First-principles data

Q: What does HSE give for monoclinic GaGe3C3N in Pm?
A: The ΔEf is 0.17 eV/atom.

Task: estimate the r²SCAN result for a gold atom occupying a nickel lattice site (3-fold site) in rhombohedral SrNi12B6 in R-3m (x_Au = 8.33%).
Answer: density of states within about 0.4 eV of the Fermi energy 0.468 states/eV per atom

Task: estimate the SOGGA result for Cd substituting for Ag in Sr6AgCu in P-31c (1 in 4).
Answer: density of states within about 0.4 eV of the Fermi energy 0.983 states/eV per atom

Q: What does GGA-PBEsol give for an osmium atom occupying a ruthenium lattice site in tetragonal SrRuGe3 in I4mm (1/5 substitution)?
A: The density of states within about 0.4 eV of the Fermi energy is 0.537 states/eV per atom.

Task: estimate the rev-vdW-DF2 result for the (010) facet of monoclinic LaRuSi2 in P21/m (slab thickness = 8.2 Å).
Answer: workfunction 3.85 eV

Q: What does GGA-PBEsol give for tetragonal Ga3B4P7 in I-4m2?
A: The calculated widest DOS gap near the Fermi level EF is 0.260 eV and the calculated E_LUMO − E_HOMO is 0.260 eV.

Task: estimate the r²SCAN result for a neutral nitrogen interstitial in tetragonal YIrAsO in P4/nmm (32-atom cell, μi = μi(pure element)).
Answer: formation energy 1.49 eV

Task: estimate the rev-vdW-DF2 result for a sulfur atom occupying a tellurium lattice site (site 3 of 3) in trigonal HfZr2Se3Te3 in P3m1 (1/12 substitution).
Answer: density of states within about 0.4 eV of the Fermi energy 0.232 states/eV per atom